Computed values

| Formula | Symmetry | System | Functional | Remark | Result |
|---|---|---|---|---|---|
| ordered CdSe$_{0.5}$Te$_{0.5}$ | R3m | +2% axial strain in the [0001] direction | HSE06 | - | computed smallest direct gap 0.956 eV |
| Ti$_{4}$AlGeN$_{2}$ | P$\bar{6}$m2 | - | r2SCAN | - | volumetric mass density 5.141 g/cm^3; mean NN distance 2.252 Å; a-axis lattice constant 2.993 Å; lattice parameter c 13.29 Å; mean distance between the aluminum site and the 12 closest atoms 2.909 Å |
| ordered BiSI$_{0.25}$Cl$_{0.75}$ | P3m1 | - | PET-OMat-S+D3(BJ) (machine-learned potential) | - | mean atomic volume 29.3 Å³/atom |
| CaLaAuCu | P3m1 | - | r2SCAN | - | mean atomic volume 26.6 Å³/atom |
| Sr$_{3}$PbTe$_{4}$ | P4/mmm | - | SevenNet-0 (machine-learned potential) | - | lowest optical-branch frequency at the BZ center (negative for an imaginary mode) 23.13 cm⁻¹ |
| CsPN2 | Fd-3m | - | TASK | - | m$_{e}$* 0.40 m0 |
| SnPbGe$_{2}$ | Pmc2$_{1}$ | under biaxial strain of +1.6% in the (001) plane | HSE06 | - | computed bandgap 0.00 eV |
| Zr$_{2}$PS$_{2}$ | C2/m | - | HSE03+SOC | - | DOS within ~0.4 eV of E$_{F}$ 0.292 states/eV per atom |
| RbK2ReO4 | I-4 | at 5 GPa | r2SCAN | without LO-TO splitting | maximum zone-center phonon frequency (no LO-TO splitting) 886 cm⁻¹ |
| NaLuRuH6 | F-43m | - | r2SCAN+D3(BJ)-ATM | without LO-TO splitting | maximum zone-center phonon frequency (no LO-TO splitting) 1925 cm⁻¹ |
| Cs$_{2}$MoCl$_{5}$ | P4/mmm | - | PBEsol | not the ground state; without LO-TO splitting | maximum zone-center phonon frequency (no LO-TO splitting) 293 cm⁻¹ |
| MgYIr2Ga2 | P-3m1 | - | PBEsol | - | lowest optical-branch frequency at the BZ center (negative for an imaginary mode) 65.63 cm⁻¹ |